Calculated properties

hexagonal Bi2PdY6 (P-62m)
functional: r2SCAN+rVV10
electronic density of states N(EF) with SO coupling: 0.59 per eV per atom